## Ag2AlBSe4 [I-4]
r²SCAN results
bulk modulus: 69 GPa